Calculations on the band of the C-C stretch of CH bonded to two C and Ir (mixed with the bend of CH bonded to two C and Ir; the highest in wavenumber of 3 such; one mode per cell) at the reacting site after the step RuCp2 → Ru(C5H5)* + C5H5* on pristine Ir(111) slab (slab model with a cell area of 1.0 nm²) with DFT (PBEsol) (remark: the product may have lower forms) yield a mean bond distance of the stretching bonds of 1.462 Å.
With r²SCAN+rVV10, we obtain for the band of the symmetric C-H stretch of CH3 bonded to Si (3 modes per cell) at the reacting site after the step O-H* + SiMe3(NMe2) → O-SiMe3* + HNMe2 on TiN(111) with a full layer of O where the next N would be and H on 1/3 of those O (slab model with a cell area of 0.9 nm²) (remark: an idealized termination; the product may have lower forms) a mean bond distance of the stretching bonds of 1.094 Å and a Cartesian spring constant between the bonded atoms along the internuclear axis of 30.0 eV/Å².